crystal; symmetry; system; method; mean isomer shift against Ru metal [mm/s]
ordered RuAs₀.₅P₁.₅; No. 6; 99Ru Mössbauer parameters; r2SCAN; -0.28